First-principles data

* a-SiO2 surface at a coverage of 4.1 OH/nm², band of the Hf-O stretch of OH bonded to Hf (mixed with the motion of the slab's own bonds; the higher in wavenumber of 2 such; one mode per cell) at the reacting site before the step O-H* + O-Hf(OH)3* → (O)2Hf(OH)2* + H2O (earlier: HfCl4 binds at O-H and loses Cl as HCl, then H2O replaces the grafted group's Cl with OH, releasing HCl (three times)), 1.5 nm² cell: GGA-PBEsol (remark: not checked against measurements; one small patch, and a learned potential made the glass; less sure, as it couples to atoms that were held) absolute IR intensity A per cell (E-field perpendicular to the surface) 210 km/mol